Calculated properties

formula, system, method, remark, result
wurtzite-structure Al0.75Sc0.25N with 6.25% cation-site occupancy by zirconium and 2.08% charge-compensating metal-site vacancies, "(0001) film at -1% biaxial strain, one quasi-random Al32Sc12Zr3N48 cell", r2SCAN+rVV10, -, effective CN of N 3.7; average bond length of N 1.935 Å
SiCl4 on suspended monolayer hexagonal BN, "coverage 0.74 per nm², intact", rev-vdW-DF2//r2SCAN+rVV10, not checked against measurements, adsorption energy (negative if bound) -0.35 eV
the gas-phase dissociation MgClBr⁺ → MgCl + Br⁺, -, ωB97M-V//ωB97X-D3(BJ), not checked against measurements, 0 K dissociation energy 5.15 eV
amorphous HfO2 with 6.7×10¹⁴ OH/cm², "reaction [C2H5O]* + MoCl5 → Cl* + [C2H5O]MoCl4 at a full inhibitor layer of ethanol (bound by EtOH + OH* → C2H5O* + H2O; 5.9 per nm²), less one molecule per cell,, 1.19 nm² cell, gas at 10 Pa", transition-state theory on r2SCAN+rVV10, "not checked against measurements; a structure isn't fully relaxed; from a constrained structure, not a true saddle; its electronic state is in doubt; one patch of a glass that a learned potential made; the top may be a constrained point on the way into the layer; with estimated vibrations", log10 of the attempt frequency for reaction from the adsorbed state in s⁻¹ at 400 °C 10.7; base-10 logarithm of the unimolecular rate constant from the adsorbed state in s⁻¹ at 400 °C 7.2